First-principles data

When Ga on Si's site next to Zn on Si's site in diamond cubic Si (space group Fd-3m) (charge 0, spin 1/2, about Cs symmetry, nucleus: Si with 4 Si at 2.35 to 2.36 Å, 3.8 Å from the atom with the most spin, mean of 2 alike) is calculated with DD-PBE0 on HSE06 geometries (remark: probably depends on the cell's size), the Voronoi atomic spin population ρ is 0.023 electrons.